Calculated properties

Calculations on the (0 1 0) facet of In2B2PAs3 (space group Cm, no. 8) (9.3-Å-thick slab) with DFT-HSE06 yield an ionization potential (IP) of 4.64 eV. With DFT (LDA), we obtain for Au2Al (space group Pnma) a calculated band gap of 0.00 eV. Experimentally, Au2Al (phase not stated) has a band gap of 0 eV (metallic, no gap). With evGW0@r²SCAN, we obtain for zirconium tin oxide (Zr3SnO8) (space group Immm, no. 71) a calculated band gap of 4.52 eV. Calculations on a neutral gallium interstitial in Sr-Ag-Ga compound SrAg3Ga (space group I4mm, no. 107) (25-atom simulation cell) with DFT (LDA) yield a near-Fermi-level density of states (DOS, window half-width ≈ 0.4 eV) of 0.409 states/eV per atom. Calculations on Mg5CrSi6O18 (space group P-1, no. 2) (intermediate pair) with PBEsol+DMFT yield a long-time d-shell moment in the paramagnet (maximum over sites) of 3.880 μ_B and a largest unscreened (instantaneous) d-shell local moment of 3.925 μ_B. Calculations on the (11-20) facet of yttrium hafnium nitride (YHfN2) (space group R-3m, no. 166) (4.9-Å-thick slab) with DFT-PBEsol yield a calculated band gap of 0.00 eV. Calculations on the (1 0 0) facet of Ta-Fe-Pt compound TaFePt2 (space group I4/mmm, no. 139) (7.7-Å-thick slab) with DFT-PBEsol yield an average distance from each atom to its closest neighbor of 2.632 Å, a film thickness t from the outermost nuclear positions of 5.723 Å and a shortest interatomic distance d_min of 2.555 Å. With DFT-PBEsol, we obtain for the (1 0 0) facet of K2CdGeO4 (space group I-4, no. 82) (5.9-Å-thick slab) an ionization potential (IP) of 4.35 eV. With DFT-PBEsol, we obtain for a neutral gallium vacancy (5-fold site) in Ba-Ga-Al compound BaGa3Al4 (space group P4/mmm, no. 123) (32-atom cell, μi = μi(pure element)) (remark: doubtful) a defect formation energy of 1.42 eV. Calculations on a substitutional cadmium impurity at the zinc site in Sr2ZnNSb (space group P2_1/m, no. 11) (1 of 8 replaced) with DFT-HSE06 (remark: doubtful: it includes the strain energy of another functional's geometry) yield a substitutional energy of 0.73 eV. Calculations on the (10-10) surface of Ni3Au2CuSn6 (space group P-31m) (6.1 Å film) with DFT-r2SCAN yield an average distance from each atom to its closest neighbor of 2.568 Å, a film thickness t from the outermost nuclear positions of 3.889 Å and a shortest interatomic distance d_min of 2.506 Å. With DFT-PBEsol, we obtain for a (100)-oriented film of iron iridium boride (FeIrB) (around 8 Å in thickness, indices relative to the ordered structure's axes) a work function Φ of 4.97 eV.